dissociation of adsorbed NH3 into adsorbed NH2 and H on NH-precovered Mo(110) (7.1 NH per nm²), A = 1.12 nm²; RPBE//rev-vdW-DF2 (remark: the layer has a lower arrangement that the search missed; counts from the reactant's rearranged layer; the search may have missed a lower arrangement of the layer); reverse reaction barrier with respect to separately adsorbed products: 1.42 eV; coverage-induced shift of the transition-state energy from its clean-surface value, both relative to the gas phase: 0.31 eV